First-principles data

1. orthorhombic NaO4Cl: SCAN formation energy from the elements -0.71 eV per atom; vs experimental value: formation enthalpy = -383 kJ/mol (298 K)
2. monoclinic SrSO3 (#11): SevenNet-l3i5 (machine-learned potential) formation energy from the elements -2.17 eV per atom; vs experimental value: SrSO3 (phase not stated): formation enthalpy = -1177 kJ/mol (298 K)
3. orthorhombic Ru4GeSi (#31): PBE (remark: doubtful: it includes the strain energy of another functional's geometry) formation energy from the elements -0.17 eV per atom
4. monoclinic Cs4HfZrIBr11 (#8): r2SCAN (remark: doubtful: it includes the strain energy of another functional's geometry) formation energy from the elements -2.01 eV per atom
5. orthorhombic PdSeS (#29): PBEsol formation energy from the elements -0.30 eV per atom
6. CdZn4O5 (Cm): PBE+D4 (remark: doubtful: it includes the strain energy of another functional's geometry) formation energy from the elements -1.40 eV per atom
7. monoclinic W3MoSi8 (#10): r2SCAN formation energy from the elements -0.34 eV per atom
8. monoclinic InGaS3 (#8): PET-OMat-S (machine-learned potential) formation energy from the elements -0.60 eV per atom
9. trigonal HfPtSe4 (#164): LDA formation energy from the elements -0.86 eV per atom
10. Cs2LiSbBr6 (Amm2): PET-OMat-S (machine-learned potential) formation energy from the elements -1.40 eV per atom
11. trigonal GaAlNP (#156): PBEsol formation energy from the elements -0.41 eV per atom
12. cubic Cs3KCl4 (#229): LDA formation energy from the elements -2.14 eV per atom
13. monoclinic Zr2SSe2Te (#6): PBE+D3(BJ) formation energy from the elements -1.29 eV per atom
14. W2CrMoO12 (Imm2): LAK (remark: doubtful: it includes the strain energy of another functional's geometry) formation energy from the elements -2.04 eV per atom
15. hexagonal InGaSe2 (#186): LDA formation energy from the elements -0.50 eV per atom
16. monoclinic WTiMo2Te8 (#6), 2D form, 1 ML: PET-OMat-S (machine-learned potential) (remark: doubtful: it includes the strain energy of another functional's geometry) formation energy from the elements -0.26 eV per atom